Computed values

hexagonal close-packed rhodium metal by DFT (PBE) (remark: doubtful) => mean Fermi velocity 3.674 10⁵ m/s
RhAl3 in Pm-3m by DFT (PBEsol) (remark: doubtful) => mean Fermi velocity 5.994 10⁵ m/s
hcp rhenium by DFT (PBEsol) (remark: doubtful) => mean Fermi velocity 5.008 10⁵ m/s
hcp nickel by DFT (PBE) (remark: doubtful) => mean Fermi velocity 1.948 10⁵ m/s
ZrSi (zirconium monosilicide) in P6₃/mmc by RPBE => mean Fermi velocity 4.156 10⁵ m/s
L12 LaPb3 in Pm-3m by DFT (PBE) (remark: doubtful) => mean Fermi velocity 4.849 10⁵ m/s
CaGe in Cmcm by DFT-LDA (remark: doubtful) => mean Fermi velocity 3.787 10⁵ m/s
CdSe (cadmium selenide) in Fm3̄m by DFT-LDA => mean Fermi velocity 4.340 10⁵ m/s